First-principles data

formula, symmetry, system, theory, net magnetization [Bohr magnetons per atom], expt.
YNi2Si, P6_3/mmc, -, DFT-PBE, 0.00, -
NiZnZrO4, C2, -, DFT-r2SCAN, 0.14, -
TiTa8AlC6, P-6m2, -, DFT-r2SCAN, 0.08, -
Co3RhAl4, Im-3m, on the lattice of Ru3RhAl4, DFT (LDA), 0.00, -
RuPdGe, P4/nmm, +3% isotropic strain within the (001) plane, DFT-PBE, 0.10, -
Fe7Pt, Im-3m, constrained to the Fe7Co lattice, LAK, 2.52, -
CoAl2, P-3m1, -, DFT-r2SCAN, 0.27, -
VMn3P4O16, Pm, -, PBE+U, 0.58, -
MnCd2S3, I-4m2, constrained to the MnHg2S3 lattice, DFT-PBEsol, 0.00, -
MgTiPBr, Pmm2, -, DFT-PBEsol, 0.47, -
CuCo2Ni, P4/mmm, -, optB88-vdW, 0.98, -
TiCo2Al, P4/mmm, "ε = -4.5% along [001], all other strain components zero", DFT-PBE, 0.19, unstrained TiCo2Al (Heusler): saturation moment per atom = 0.185 μB